## Rh adatom on the Al/Rh-terminated (211) surface of CsCl-type RhAl, bulk-terminated surface
RPBE results
remark: the same calculation in r2SCAN missed its lab check on pure metals' adatoms; this ideal face wouldn't be stable in equilibrium
Em (∥ [011̄]): 2.00 eV
total activation energy of diffusion (E_form + E_mig) in the [011̄] direction, stoichiometric crystal at 300 °C: 2.97 eV